Calculated properties

Task: estimate the r²SCAN result for Co-for-Mo substitution at the (112)[1-10] symmetric tilt grain boundary in MoSi2 with the C11b structure (most open Mo substitutional site, solute coverage 1/0.82 nm⁻²) (remark: not checked against measurements).
Answer: ΔE_seg from a substitutional site in bulk MoSi2 (negative = attractive) 0.27 eV